| Formula | Symmetry | Method | ΔE_mix vs. Cm InGa2As2Sb and Cm InAl2As2Sb [meV/atom] |
|---|---|---|---|
| InAlGaAs2Sb | Cm, No. 8 | vdW-DF2 | 4.864 |